{"compound": "RbCd4P2Sb", "space_group": "R-3m", "method": "PET-OMat-S (machine-learned potential)", "lowest zone-center optical phonon frequency (negative if imaginary) [cm-1]": 29.86}